Calculations on HfZr3S8 [I-42m] (at 0.5 GPa) with PBE yield a change in volume of -0.590 %.